At the HSE06+D3(BJ) level, AsNS2F6 (space group C2/m, #12) (pressure: 1 GPa) (remark: without LO-TO splitting) shows a highest zone-center phonon frequency of 1578 cm⁻¹.